Calculated properties

1. Al$_{3}$In$_{2}$Sc$_{3}$N$_{8}$ (space group P3m1, no. 156), $\mathrm{Lu_{Sc}}$ (site 2 of 3), 16.7% Lu: HSE06 lattice constant a 3.373 Å, c lattice constant 21.52 Å, mean dopant-site bond length (CN = 4) 2.139 Å, volumetric strain based on volume per atom 1.165 %
2. CrCaNaH$_{6}$ (space group F$\bar{4}$3m, no. 216), $\mathrm{Ni_{Cr}}$, 1 in 4: r2SCAN lattice constant a 7.167 Å, volumetric strain based on volume per atom -2.704 %
3. Nb5Mn4Ru (space group P4/mmm): r2SCAN lattice constant a 3.070 Å, c lattice constant 15.41 Å
4. PdIr$_{2}$W (space group P$\bar{6}$m2, no. 187), under +0.75% of biaxial strain in the (0001) plane: PBEsol lattice constant a 2.775 Å, c lattice constant 8.850 Å